First-principles data

crystal  space group  case  theory  remark  result
ordered GeS1.5Te0.5  -  free-standing 2D crystal  r2SCAN+rVV10  -  D(E) averaged from about 0.2 eV below to about 0.2 eV above EF 0.210 states/eV per atom
BaPd2Sb2  I4/mmm  ε_[100] = +2.4%, uniaxial  GGA-PBEsol  -  D(E) averaged from about 0.2 eV below to about 0.2 eV above EF 0.411 states/eV per atom; E_strained − E_unstrained 4.253 meV atom⁻¹; uniaxial stress (tension positive) 2.361 GPa
Cu5Ni  P4/mmm  -  GGA-PBEsol  -  D(E) averaged from about 0.2 eV below to about 0.2 eV above EF 0.466 states/eV per atom
Co2Cu3  R-3m  -  HSEsol  -  D(E) averaged from about 0.2 eV below to about 0.2 eV above EF 0.307 states/eV per atom; electron spin polarization in an energy window around EF -31.35 %; maximum spin magnetic moment on a single atom 2.157 Bohr magnetons
CuRuI6  C2/m  -  rev-vdW-DF2  -  D(E) averaged from about 0.2 eV below to about 0.2 eV above EF 1.098 states/eV per atom
La2PdAs2  P63/mmc  at p = 1 GPa  r²SCAN  -  D(E) averaged from about 0.2 eV below to about 0.2 eV above EF 0.178 states/eV per atom
CoPdSi4  R-3m  -  SCAN+rVV10  -  D(E) averaged from about 0.2 eV below to about 0.2 eV above EF 0.169 states/eV per atom
Sc6AlSn  P4/mmm  applied [001]–[100] shear of +4.5%  r2SCAN+SOC  -  D(E) averaged from about 0.2 eV below to about 0.2 eV above EF 1.683 states/eV per atom; E_strained − E_unstrained 7.185 meV atom⁻¹; shear component of the stress tensor 2.281 GPa
Hf2NbMo3  R-3m  -  r²SCAN  -  D(E) averaged from about 0.2 eV below to about 0.2 eV above EF 0.559 states/eV per atom
ReNCl  P4/nmm  -  GGA-PBEsol  -  D(E) averaged from about 0.2 eV below to about 0.2 eV above EF 0.810 states/eV per atom; electron spin polarization in an energy window around EF -1.92 %; maximum spin magnetic moment on a single atom 0.346 Bohr magnetons
Ti2Co2Cu2PbAl  P-4m2  -  GGA-PBEsol  -  D(E) averaged from about 0.2 eV below to about 0.2 eV above EF 0.610 states/eV per atom
boron monoselenide  F-43m  -  r2SCAN+rVV10  -  D(E) averaged from about 0.2 eV below to about 0.2 eV above EF 0.791 states/eV per atom; average electron speed at the Fermi level 6.711 10⁵ m/s; energy relative to the R-3m phase 1166 meV atom⁻¹
Ga3AlN2As2  Pm  (001) in-plane biaxial strain of -1%  GGA-PBEsol  -  D(E) averaged from about 0.2 eV below to about 0.2 eV above EF 0.060 states/eV per atom; E_strained − E_unstrained 1.828 meV atom⁻¹; mean in-plane stress σ∥ (positive = tensile) -1.727 GPa
TiNbMo6  P4/mmm  applied [110]–[001] shear of +3%  rMS-RPBEl  -  D(E) averaged from about 0.2 eV below to about 0.2 eV above EF 0.598 states/eV per atom
AuAg2Sn4  C2/m  (001) in-plane biaxial strain of -3%  GAM  -  D(E) averaged from about 0.2 eV below to about 0.2 eV above EF 0.377 states/eV per atom
Re5Fe3  Cmmm  -  HSE  -  D(E) averaged from about 0.2 eV below to about 0.2 eV above EF 0.565 states/eV per atom
BaVO3  Pm-3m  -  GGA-PBEsol  -  D(E) averaged from about 0.2 eV below to about 0.2 eV above EF 0.348 states/eV per atom; electron spin polarization in an energy window around EF 12.85 %; maximum spin magnetic moment on a single atom 0.282 Bohr magnetons
MoNbCo2Si4  P-4m2  -  SCAN+rVV10  -  D(E) averaged from about 0.2 eV below to about 0.2 eV above EF 0.829 states/eV per atom
Ni3Au  I4/mmm  -  HSE  doubtful: the run may have ended in a false, metastable or unconverged electronic or spin state  D(E) averaged from about 0.2 eV below to about 0.2 eV above EF 0.373 states/eV per atom; electron spin polarization in an energy window around EF -43.65 %; maximum spin magnetic moment on a single atom 1.028 Bohr magnetons
CaAgTe2  P4/mmm  -  SG4  -  D(E) averaged from about 0.2 eV below to about 0.2 eV above EF 0.490 states/eV per atom; average electron speed at the Fermi level 5.301 10⁵ m/s
Ti4PbSiN2  P2/m  -  TM  -  D(E) averaged from about 0.2 eV below to about 0.2 eV above EF 0.544 states/eV per atom
Sr2IrAl2  C2/m  constrained to the Sr2IrGa2 lattice  GGA-PBEsol  -  D(E) averaged from about 0.2 eV below to about 0.2 eV above EF 0.634 states/eV per atom
ordered In0.5Ga0.5Sb  Cmmm  -  HSE  -  D(E) averaged from about 0.2 eV below to about 0.2 eV above EF 0.446 states/eV per atom
Zr2MoSi2  P4/mbm  +5.4% shear strain between [110] and [001]  PBEsol+SOC  -  D(E) averaged from about 0.2 eV below to about 0.2 eV above EF 0.373 states/eV per atom